crystal & space group & case & theory & remark & result \\
\hline
Pb2GaHg2Pt & R-3m, no. 166 & (11-20)-oriented surface, 9.5 Å film & PBE & - & density of states within about 0.2 eV of the Fermi energy 0.416 states/eV per atom \\
Au3Zn & Pm-3m & (111) surface, 7.0 Å film & PBEsol+SOC & doubtful: the k-mesh, or the interpolation on it, may be too coarse & density of states within about 0.2 eV of the Fermi energy 0.344 states/eV per atom \\
CoReB & - & (100) film, about 8 Å thick, with Pt for the outermost Co & LDA & - & density of states within about 0.2 eV of the Fermi energy 0.700 states/eV per atom \\
ScLaTe & P4/nmm, no. 129 & (100)-oriented surface, 8.9 Å film & PBE & - & density of states within about 0.2 eV of the Fermi energy 1.147 states/eV per atom \\
WGeSi & I4mm & - & rev-vdW-DF2 & - & density of states within about 0.2 eV of the Fermi energy 0.169 states/eV per atom; ⟨vF⟩ 4.880 10⁵ m/s \\
hexagonal diamond Sn & - & (0001)-oriented surface, 11.6 Å film, hydrogen-capped & RPBE & doubtful & density of states within about 0.2 eV of the Fermi energy 0.022 states/eV per atom \\
InPtLa & P-62m, no. 189 & (10-10)-oriented surface, 13.2 Å film & PBEsol & - & density of states within about 0.2 eV of the Fermi energy 0.778 states/eV per atom \\
TiHf2CN2 & P-3m1, no. 164 & - & MS2 & - & density of states within about 0.2 eV of the Fermi energy 0.334 states/eV per atom \\